DFT results

hybrid DFT (HSE06) gives CoCdTeO6 [P-31c] a magnitude of the largest Co magnetic moment within atomic spheres of 1.02 μ_B. hybrid DFT (HSE06) predicts that Zn3CaFr2F12 [R-3m] has a magnitude of the largest Zn magnetic moment within atomic spheres of 0.24 μ_B and a magnitude of the largest F magnetic moment within atomic spheres of 0.15 μ_B. hybrid DFT (HSE06) predicts that MoCu3S4 [P-43m] has a magnitude of the largest Mo magnetic moment within atomic spheres of 0.58 μ_B. hybrid DFT (HSE06) gives MgCr2O10P2 [Fddd] a magnitude of the largest Cr magnetic moment within atomic spheres of 2.08 μ_B and a magnitude of the largest O magnetic moment within atomic spheres of 0.45 μ_B.